With PBEsol, we obtain for monoclinic Hf₀.₅Zr₀.₅O₂, space group P21/c, with La on 3.12% and Ta on 3.12% of cation sites (stress-free, one quasi-random Hf15Zr15LaTaO64 cell) (remark: not checked against measurements) a mean electronic dielectric constant of 5.16.
With PBEsol, we obtain for monoclinic HfO₂, space group P21/c, with Gd on 6.25% and Nb on 6.25% of cation sites (stress-free, one quasi-random Hf28Gd2Nb2O64 cell) (remark: not checked against measurements) a mean electronic dielectric constant of 5.07.
With PBEsol, we obtain for ZrO₂ in the tetragonal P42/nmc structure with Mg replacing 3.12% of the cations, charge-balanced by vacancies on 1.56% of the O sites (clamped to the polar phase's (001) plane at -2% biaxial strain, in its own lowest orientation, one quasi-random Zr31MgO63 cell) (remark: not checked against measurements) a mean electronic dielectric constant of 5.52.
Calculations on tetragonal (P42/nmc) Hf0.5Zr0.5O2 with Gd on 6.25% of the cation sites and compensating vacancies on 1.56% of the O sites (clamped to the polar phase's (111) plane at -1% biaxial strain, in its own lowest orientation, one quasi-random Hf15Zr15Gd2O63 cell) with r2SCAN+rVV10 (remark: not checked against measurements; the tetragonal cell is distorted, and is tetragonal only on average) yield a mean electronic dielectric constant of 4.87.
Calculations on Al,F-codoped polar orthorhombic ZrO₂ (Pca2₁) with Al on 3.12% of cation sites and F on 1.56% of anion sites (stress-free, one quasi-random Zr31AlO63F cell) with r2SCAN+rVV10 (remark: not checked against measurements) yield a mean electronic dielectric constant of 4.97.
Calculations on tetragonal (P42/nmc) ZrO2 with Y on 6.25% of the cation sites and compensating vacancies on 1.56% of the O sites (clamped to the polar phase's (111) plane at -2% biaxial strain, in its own lowest orientation, one quasi-random Zr30Y2O63 cell) with r2SCAN+rVV10 (remark: not checked against measurements) yield a mean electronic dielectric constant of 5.02.
With r2SCAN+rVV10, we obtain for Hf₀.₅Zr₀.₅O₂ in the tetragonal P42/nmc structure with Mn replacing 9.38% of the cations, charge-balanced by vacancies on 4.69% of the O sites (stress-free, one quasi-random Zr15Hf14Mn3O61 cell) (remark: not checked against measurements; the tetragonal cell is distorted, and is tetragonal only on average) a mean electronic dielectric constant of 4.86.
Calculations on tetragonal (P42/nmc) HfO2 with N on 1.56% of the anion sites and F on 1.56% of the anion sites (stress-free, Hf32O62NF cell) with r2SCAN+rVV10 (remark: not checked against measurements) yield a mean electronic dielectric constant of 4.78.
Calculations on Pca2_1 ZrO₂:Ce (12.5% of cation sites) with the dopants placed in successive adjacent cation planes perpendicular to the polar phase's c axis (stress-free, Zr28Ce4O64 cell) with PBEsol (remark: not checked against measurements) yield a mean electronic dielectric constant of 5.82.
With HSE06, we obtain for tetragonal (P42/nmc) Hf₀.₅Zr₀.₅O₂ with uncompensated O vacancies on 6.25% of the O sites (stress-free, one quasi-random Hf16Zr16O60 cell) (remark: not checked against measurements) a mean electronic dielectric constant of 5.41.
Calculations on tetragonal (P42/nmc) ZrO2 with La on 12.5% of the cation sites and compensating vacancies on 3.12% of the O sites (clamped to the polar phase's (001) plane at -2% biaxial strain, in its own lowest orientation, one quasi-random Zr28La4O62 cell) with LDA (remark: not checked against measurements) yield a mean electronic dielectric constant of 5.47.
With r2SCAN+rVV10, we obtain for tetragonal (P42/nmc) Hf0.5Zr0.5O2 with N on 1.56% of the anion sites and F on 1.56% of the anion sites (stress-free, one quasi-random Hf16Zr16O62NF cell) (remark: not checked against measurements) a mean electronic dielectric constant of 4.94.
Calculations on monoclinic HfO₂, space group P21/c, with Sc on 9.38% and P on 9.38% of cation sites (stress-free, one quasi-random Hf26Sc3P3O64 cell) with HSE06 (remark: not checked against measurements) yield a mean electronic dielectric constant of 4.10.
With r2SCAN, we obtain for vacancy-compensated Cd-doped Pca2₁ Hf₀.₅Zr₀.₅O₂, Cd on 3.12% of cation sites and vacancies on 1.56% of O sites (stress-free, one quasi-random Zr16Hf15CdO63 cell) (remark: not checked against measurements) a mean electronic dielectric constant of 4.85.
Calculations on tetragonal (P42/nmc) ZrO₂:Gd,F with Gd at a cation-site fraction of 3.12% and F at an anion-site fraction of 1.56% (stress-free, one quasi-random Zr31GdO63F cell) with PBEsol (remark: not checked against measurements) yield a mean electronic dielectric constant of 5.52.
Calculations on HfO₂ in the tetragonal P42/nmc structure with Be replacing 3.12% of the cations, charge-balanced by vacancies on 1.56% of the O sites (clamped to the polar phase's (001) plane at 0% biaxial strain, in its own lowest orientation, one quasi-random Hf31BeO63 cell) with PBEsol (remark: not checked against measurements; the tetragonal cell is distorted, and is tetragonal only on average) yield a mean electronic dielectric constant of 5.04.
Calculations on Ga–Sc co-doped polar o-phase ZrO₂ (Pca2_1) with Ga on 6.25% and Sc on 6.25% of cation sites, compensated by vacancies on 3.12% of O sites (stress-free, one quasi-random Zr28Ga2Sc2O62 cell) with r2SCAN (remark: not checked against measurements; the polar phase is strongly distorted) yield a mean electronic dielectric constant of 4.87.
Calculations on ZrO₂ in the tetragonal P42/nmc structure with La replacing 6.25% of the cations, charge-balanced by vacancies on 1.56% of the O sites (clamped to the polar phase's (001) plane at 0% biaxial strain, in its own lowest orientation, one quasi-random Zr30La2O63 cell) with LDA (remark: not checked against measurements) yield a mean electronic dielectric constant of 5.48.
Calculations on the polar Pca2₁ phase of HfO₂ with 6.25 cat.% Si (stress-free, one quasi-random Hf30Si2O64 cell) with LDA (remark: not checked against measurements) yield a mean electronic dielectric constant of 5.06.
With r2SCAN+rVV10, we obtain for 6.25 cat.% La + 3.12 cat.% Ce co-doped tetragonal ZrO₂ (P42/nmc) with compensating O vacancies on 1.56% of O sites (stress-free, one quasi-random Zr29La2CeO63 cell) (remark: not checked against measurements) a mean electronic dielectric constant of 5.12.
With HSE06, we obtain for vacancy-compensated Lu-doped Pca2₁ Hf₀.₅Zr₀.₅O₂, Lu on 6.25% of cation sites and vacancies on 1.56% of O sites (stress-free, one quasi-random Hf15Zr15Lu2O63 cell) (remark: not checked against measurements) a mean electronic dielectric constant of 4.48.
With r2SCAN+rVV10, we obtain for Hf₀.₅Zr₀.₅O₂ in the tetragonal P42/nmc structure with Al replacing 12.5% of the cations, charge-balanced by vacancies on 3.12% of the O sites (clamped to the polar phase's (111) plane at +2% biaxial strain, in its own lowest orientation, one quasi-random Hf14Zr14Al4O62 cell) (remark: not checked against measurements; the tetragonal cell is distorted, and is tetragonal only on average) a mean electronic dielectric constant of 4.65.
With LDA, we obtain for Y–Ce co-doped polar o-phase HfO₂ (Pca2_1) with Y on 12.5% and Ce on 6.25% of cation sites, compensated by vacancies on 3.12% of O sites (stress-free, one quasi-random Hf26Y4Ce2O62 cell) (remark: not checked against measurements; the polar phase is strongly distorted) a mean electronic dielectric constant of 5.20.
Calculations on P21/c ZrO₂ with 18.8% of the cations replaced by Tm, charge-balanced by O vacancies at 4.69% site concentration (stress-free, one quasi-random Zr26Tm6O61 cell) with r2SCAN (remark: not checked against measurements; the monoclinic phase is strongly distorted) yield a mean electronic dielectric constant of 4.62.